crystal & system & theory & remark & result \\
\hline
SrTiO3 crystallized in a perovskite lattice & (110) film clamped to the lattice of SrIrO3, space group Cc, pseudocubic axes a ≤ b, single domain at 0 K and fixed strain & DFT (LDA) & the same calculation in r2SCAN+rVV10 missed its lab check; seems to include a switch that may be irreversible; the cell is polar, so this may be a frozen ferroelectric's response; omits the quantum motion that keeps real SrTiO3 non-polar & secant permittivity along the film normal between ±1 MV/cm 239; induced polarization along the film normal at E = 1 MV/cm (stiffer bias polarity) 13.96 μC/cm²; electrostatic energy density stored at 1 MV/cm in the dielectrically stiffer direction along the film normal 5.39 J/cm³ \\
fourth transition state in the aqueous cleavage of the Si-N bond of Si(NH2)2F-NHSiH3 (a cluster model of silicon nitride) by H3PO4 & 3 further explicit waters, etchant at 1 mol/L, associative path; at this point: 3 H transfers & ωB97M-V/SMD//B3LYP-D4 & - & Wiberg bond order between the central Si and the leaving N 0.63; partial charge on the central Si from IAO population analysis 1.79 e; charge of the departing N atom in the intrinsic atomic orbital basis -1.14 e \\
an isolated pair of neutral He and V atoms & lowest electronic state found, spin-unrestricted & scalar-relativistic r²SCAN & - & twice the total spin projection (2S_z) at 1.3 Å 5; twice the total spin projection (2S_z) at 1.4 Å 5; twice the total spin projection (2S_z) at 1.5 Å 5; twice the total spin projection (2S_z) at 1.6 Å 5; twice the total spin projection (2S_z) at 1.8 Å 5; twice the total spin projection (2S_z) at 2 Å 5 \\
amorphous SiO2 with 4.1 OH per nm² & reaction C11H19O2* + H2 → Hthd + H* at a full inhibitor layer of 2,2,6,6-tetramethyl-3,5-heptanedione (enol) (bound by Hthd + OH* → C11H19O2* + H2O; 1.4 per nm²), 1.45 nm² cell, gas at 10 Pa & transition-state theory on r²SCAN+rVV10 & this method missed its lab check on layers' densities and losses; one patch of a glass that a learned potential made; the reference surface relaxed to a lower form; the slab has a lower form & E_a(from adsorbed state, 250 °C) in the Arrhenius rate law 1.94 eV; log10 of the frequency factor for reaction of the adsorbed molecule in s⁻¹ at 250 °C 10.9; log k (base 10, k in s⁻¹) for the surface reaction from the adsorbed state at 250 °C -7.8; log10 of the reverse rate constant in s⁻¹ at 250 °C 0.3; Arrhenius activation energy for desorption of the gaseous product at 250 °C 0.79 eV; log10 of the pre-exponential of the product desorption step in s⁻¹ at 250 °C 17.9 \\